DFT results

| Crystal | Space group | Case | Functional | Result |
|---|---|---|---|---|
| GdC2 | #15 | - | PET-OMat-S (machine-learned potential) | bulk modulus B 88 GPa |
| RuV5Ge2 | #115 | -1.6% axial strain in the [100] direction | DFT-HSE06 | average DOS within approximately ±0.2 eV of the Fermi level 0.377 states/eV per atom; strain energy 3.708 meV atom⁻¹; tension-positive uniaxial stress -5.894 GPa |